Crystal & Space group & System & Theory & Remark & E$_{surf}$ [J/m2] & lab value \\
\hline
SrMgAgSn2 & I-4m2 & (100) surface, 6.9 Å film & DFT-PBEsol & - & 0.9 & - \\
Ti4Nb4Rh & I4/mmm & (100) surface, 9.6 Å film & HISS & doubtful: it includes the strain energy of another functional's geometry & 2.0 & - \\
CdO & P6$_{3}$/mmc, #194 & (0001) facet, film 7.1 angstroms in thickness & WC & doubtful: it includes the strain energy of another functional's geometry & 0.6 & CdO (Fm-3m): mean surface energy = 0.5 J/m² (rough surface enthalpy from heat of dissolution of powder, heat of solution calorimetry) \\
Tl2PtCl5Br & I4mm & (100) surface, 13.8 Å film & BEEF-vdW & doubtful: it includes the strain energy of another functional's geometry & 0.2 & - \\